| Crystal | Symmetry | Method | Cell volume per atom [Å^3/atom] |
|---|---|---|---|
| AuPtSb2Sr | No. 11 | r²SCAN | 24.4 |
| MgNiPdZn | No. 119 | r²SCAN | 13.6 |